Calculated properties

surface reaction RuO4_ads → RuO3_ads + O_ads on Ru(0001) with 5.9 × 10¹⁴ cm⁻² of preadsorbed NH, 1.02 nm² cell by optB88-vdW//rev-vdW-DF2 (remark: the same calculation in rev-vdW-DF2 missed its lab check on clean surfaces' barriers) -> E_TS relative to the gas-phase reactant -4.00 eV
a proton bound to O at the 180° domain wall on (11-20) in R3c LiNbO3, the Y wall, charge +1, defect at (0.875, 0.25, 0.625) of the non-polar parent's rhombohedral cell, one defect per 82 Å² of wall by PBEsol on r2SCAN+rVV10 geometries (remark: not checked against measurements) -> pristine-wall migration barrier for the same area of wall 0.172 eV
3C-SiC (space group F-43m), interstitial Li, charge +1, no free-carrier scattering by r2SCAN + T-matrix and Boltzmann transport (remark: this method missed its lab check on dopants that give free carriers; the defect's scattering is probably a little low; may not be converged in the phonon mesh) -> threshold defect concentration (10% decrease in lattice thermal conductivity κ_lat, 300 K) 3.2e+19 cm⁻³, threshold defect concentration (50% decrease in lattice thermal conductivity κ_lat, 300 K) 7.3e+20 cm⁻³
gas-phase reaction MnCp(C2Me2)(CO)2 → MnCp(C2Me2)(CO) + CO, C2Me2: 2-butyne by r2SCAN-D4//PBE0-D3(BJ) (remark: this method missed its lab check; a ground state's spin is unsure) -> ΔH_diss(298 K) of the bond 158.6 kJ/mol
gaseous OsH2⁻, anion of: osmium dihydride by ωB97M-V//ωB97X-D3(BJ) -> ground-state 2S + 1 value 4
InGaZnO4 (IGZO) (space group P2/m), Li–vacancy complex (LiZn–VO), with its cations ordered, on the O site with 3 In + 1 Zn neighbours at a mean 2.12 Å, net spin 0 μB at charge +1 and 1 μB at charge 0, in a metastable form at charge +1 by HISS (remark: one charge is never the lowest (negative U); such barriers missed their lab check, and real ones can be far lower) -> classical barrier for electron capture at charge state +1 (configuration-coordinate diagram) 0.09 eV, classical hole trapping barrier from configuration-coordinate potential energy curves, defect charge 0 before capture 1.51 eV
aqueous cleavage of the Si-O bond of SiF3-OB(OH)3⁻ (a cluster model of borosilicate glass) by F⁻, 3 further explicit waters, etchant at 1 mol/L, associative path by LC-ωPBE-D3(BJ)/SMD//B3LYP-D4 (remark: this method missed its lab check; continuum solvation is poor at so high a charge) -> relative free energy ΔG of the adduct INT3 at 25 °C with the separated reactants as reference 4.8 kJ/mol, fourth transition-state free energy with respect to infinitely separated reactants (silicon–oxygen bond cleavage, 25 °C) 34.1 kJ/mol, free energy of the product complex with respect to the isolated reactants at 25 °C 5.6 kJ/mol
the aqueous reaction SiF(NHSiH3)3 + H2O2 → SiH3(NH2) + SiF(OOH)(NHSiH3)2, undissociated molecules at 1 mol/L in pure water, no explicit solvent by r2SCAN-D4/SMD//B3LYP-D4 (remark: checked against only a few measurements) -> ΔG at 25 °C -15.8 kJ/mol
H-saturated Si0.5Ge0.5(100)-(2×1) with one H per dimerized surface atom, band of the Si-H stretch of SiH bonded to three Ge (mixed with the Si-H stretch of SiH bonded to two Ge and Si; one mode per cell) at the reacting site before the step Si-H* + Hf(NMe2)4 → Si-Hf(NMe2)3* + HNMe2, 1.2 nm² cell by r2SCAN+rVV10 (remark: one random arrangement of the alloy) -> mean length of the bonds involved in the stretch 1.492 Å, Cartesian force constant of the bonded pair projected onto the bond axis 16.3 eV/Å², share of the assigned vibration in the band 53 %
gaseous TeI3, name: tellurium triiodide by B2GP-PLYP-D3(BJ)//ωB97X-D3(BJ) (remark: not checked against measurements; probably a little low, as the bonds to iodine come out too short) -> electron affinity at the fixed neutral geometry 2.86 eV, vertical photodetachment energy of the anion 3.76 eV
amorphous SiO2 with 4.1 OH per nm², (cyclopentadienyl)tris(dimethylamido)zirconium adsorbed, 1.45 nm² cell, gas at 10 Pa by transition-state theory on optB88-vdW//r2SCAN+rVV10 (remark: not checked against measurements; one patch of a glass that a learned potential made; the slab has a lower form) -> common logarithm of the fraction of sites occupied by the intact molecule at equilibrium at 250 °C, disregarding reactions -3.4
gas-phase dissociative ionization e⁻ + GaMeF2 → GaF2⁺ + CH3 + 2 e⁻ by CCSD(T)//ωB97X-D3(BJ) (remark: not checked against measurements) -> thermochemical threshold E_th(0 K) 12.60 eV
gaseous AsCl3⁺, doublet, cation of: arsenic trichloride by ωB97X-D3(BJ) -> Hirshfeld partial charge on arsenic 0.59 e, partial charge per Cl atom (Hirshfeld) 0.14 e, Hirshfeld N_α − N_β for the As atom 0.47, Hirshfeld spin population per Cl atom 0.18
ligand detachment step [Al(N(CH3)2)(Me-amd)]_ad → [Al(N(CH3)2)]_ad + [Me-amd]_ad on the Al/Co-terminated CoAl(110) slab, Me-amd: N,N'-dimethylacetamidinate by optB88-vdW//rev-vdW-DF2 (remark: this method puts whole depositions too far uphill) -> surface reaction energy ΔE, each adsorbate in its own cell 0.35 eV
gaseous TiCl2(OH), name: dichloro(hydroxo)titanium by ωB97M-V//ωB97X-D3(BJ) (remark: a structure keeps a stray imaginary mode) -> Ti 3d contribution to the orbital occupied by the extra electron at the optimized anion geometry 85 %, Cl 3p contribution to the orbital occupied by the extra electron at the optimized anion geometry 9 %, proportion of the additional electron's orbital in the relaxed negative ion not described by the free atoms' occupied shells 6 %, root-mean-square orbital radius r_rms of the excess electron (relaxed anion) 1.2 Å
cleavage of the Si-Cl bond in SiCl2(OH)-Cl by aqueous F⁻, 3 further explicit waters, etchant at 1 mol/L, associative path by LC-ωPBE-D3(BJ)/SMD//B3LYP-D4 (remark: this method missed its lab check; the change with temperature is unreliable) -> log10 of the Eyring rate constant per bond (s⁻¹) at 80 °C and 1 M etchant 5.0
solid Ti(hmds)2Cl2, molecular crystal, space group P212121, 4 formula units per primitive cell by PBE0-D4//rev-vdW-DF2 (remark: the same calculation in rev-vdW-DF2 missed its lab check on differences between like compounds) -> vibrationless sublimation energy Δ_subE at 0 K 104.4 kJ/mol, enthalpy of sublimation at 298 K, estimated as the static sublimation energy minus 2RT 99.5 kJ/mol, D4 dispersion correction to the static sublimation energy 123.7 kJ/mol
interstitial H near the interface of amorphous Al2O3 on amorphous SiO2, 1.5 Å into the amorphous SiO2 from interface 2, bonded to 1 O at charge +1, bonded to 1 Al at charge -1 by HSE06 (remark: one site in one model) -> net magnetic moment (spin only) in charge state 0 1 μB, IAO charge of the H atom, charge state 0 0.09 e, maximum on-site spin moment from Hirshfeld partitioning, on H, charge state 0 0.58 μB
Co(cyclo[CCHCHCHCH]) adsorbed on Si-terminated CoSi2(111) precovered with 2.0 Co(Cp) per nm², 1.49 nm² cell by optB88-vdW//rev-vdW-DF2 (remark: the same calculation in rev-vdW-DF2 missed its lab check on clean surfaces; the clean surface's cell may differ in width) -> change in E_ads with respect to the pristine surface (positive = less strongly bound) 0.18 eV
the reaction CH2CHC* → CHCHC* + H* on Ni/Si-terminated NiSi(111) by rev-vdW-DF2 -> d(C–H) at the transition state for the bond being cleaved 1.86 Å, ν‡ (magnitude of the imaginary frequency, fixed slab) 790 1/cm, net atomic Bader charges summed over the adsorbate in the transition state -2.69 e, zero-point vibrational energy correction to the forward reaction barrier -0.16 eV
Al7InN8 (space group Cm), interstitial Ta atom (Ta_i), an ordered alloy by HSE06 (remark: a lower state may be missing; spin-orbit coupling matters here, and is left out; less sure for a partly filled d or f shell; a charge may not be stable; the host's gap may be too narrow; this method missed its lab check) -> (2+/+) charge transition level above the VBM 3.41 eV, (2+/+) charge transition level below the CBM 1.14 eV, (+/0) charge transition level above the VBM 3.58 eV, (+/0) charge transition level below the CBM 0.97 eV
gas-phase dissociative ionization e⁻ + MoCp(CO)2(NO) → MoCp(CO)(NO) + CO⁺ + 2 e⁻ by ωB97M-V//ωB97X-D3(BJ) (remark: not checked against measurements) -> thermochemical threshold E_th(0 K) 16.25 eV
free-standing (011) slab of monoclinic (P21/c) Hf0.5Zr0.5O2 with 3 cation layers, Hf and Zr in alternate planes, bare by r2SCAN+rVV10 (remark: not checked against measurements) -> surface energy per unit area (mean of both faces) 1.97 J/m², energy with respect to the bulk monoclinic (P21/c) phase 1540.9 meV per cation, magnitude of the vacuum potential step across the slab 0.75 eV
K + Ag system (two neutral atoms in free space), lowest electronic state found, relative to the separate atoms by scalar-relativistic ωB97M-V (remark: not checked against measurements) -> two-body interaction energy at 0.6 Å separation 926.9 eV, two-body interaction energy at 0.7 Å separation 543.6 eV, two-body interaction energy at 0.8 Å separation 320.7 eV, two-body interaction energy at 0.9 Å separation 196.5 eV, two-body interaction energy at 1 Å separation 125.3 eV, two-body interaction energy at 1.1 Å separation 82.11 eV
surface reaction SiI3OH_ads → SiI3_ads + OH_ads on tetragonal MoSi2(112), Si termination by optB88-vdW//rev-vdW-DF2 (remark: not checked against measurements) -> surface reaction energy ΔE, each adsorbate in its own cell -1.30 eV
monoclinic HfO2 (space group P21/c), As on Hf's site, net spin 1 μB at charge -4 and 0 μB at charge -5 by HISS (remark: it has rearranged away from the named sites; one charge is never the lowest (negative U); an unsure charge correction; such barriers missed their lab check, and real ones can be far lower) -> classical barrier for electron capture at charge state -4 (configuration-coordinate diagram) 0.04 eV, Marcus barrier height for electron trapping at the defect with charge -4 0.04 eV
dissociation of adsorbed BF2 into adsorbed BF and F on Mo(321) by rev-vdW-DF2 -> d(F–B) at the transition state for the bond being cleaved 1.65 Å, ν‡ (magnitude of the imaginary frequency, fixed slab) 176 1/cm, net atomic Bader charges summed over the adsorbate in the transition state -0.91 e, zero-point vibrational energy correction to the forward reaction barrier -0.04 eV
beta-gallium(III) oxide, C–Ti complex (CO–TiGa), in its lowest form at each charge by HSE06 (remark: not checked against measurements) -> hydrostatic strain-induced shift in formation energy for charge state q = +1 at ΔV/V = -1.5%, with E_F at the valence band maximum 96 meV, hydrostatic strain-induced shift in formation energy for charge state q = +1 at ΔV/V = +1.5%, with E_F at the valence band maximum -94 meV, strain-induced shift in formation energy under -2% in-plane biaxial strain on (001), q = +1, E_F = E_VBM 478 meV, strain-induced shift in formation energy under +2% in-plane biaxial strain on (001), q = +1, E_F = E_VBM -347 meV, ΔE_f (q = +1, E_F = E_VBM) at -1% strain under uniaxial stress along [100] 105 meV, ΔE_f (q = +1, E_F = E_VBM) at +1% strain under uniaxial stress along [100] -98 meV
hydroxylated α-Al2O3(0001) surface with 15.3 bridging OH groups per nm², cell's unreacted O-H bonds (17, held in place) around the step O-H* + SiMe2(NMe2)2 → O-SiMe2(NMe2)* + HNMe2, 1.4 nm² cell by PBEsol Born charges (remark: not checked against measurements; the product may have lower forms; rough, from few k-points) -> sum of the infrared intensities of their stretching vibrations after the step, for light polarized along the surface normal 69 km/mol
β-silicon nitride, N-site vacancy (VN), charge -1, on the N site with 3 Si at 1.73 to 1.74 Å, atom: Si with 3 N at 1.73 to 1.80 Å, 1.7 Å from the defect by HSE06 ΔSCF on r2SCAN geometries (remark: such values missed their lab check; the frozen core may make Si's shifts 10 to 20% too large) -> Si 2p core-level shift (CLS) referenced to the ideal bulk crystal -1.85 eV
one NO molecule on free-standing monolayer h-BN with a six-atom hole (one ring) whose 6 rim atoms each carry one H, in its physisorption well by r2SCAN+rVV10 (remark: the molecule can also react with the sheet) -> N-O bond length in the molecule 1.158 Å, largest atomic shift in the 2D host lattice 0.44 Å, net spin magnetic moment μ_s 1 μB
SiH2I2 on a Si(100)-(2×1) slab whose dimers each hold one OH and one H, with all OH on the same side of the row, coverage 0.85 per nm², intact by ωB97M-V//r2SCAN+rVV10 (remark: not checked against measurements) -> electronic adsorption energy ΔE_ads, exothermic negative -0.59 eV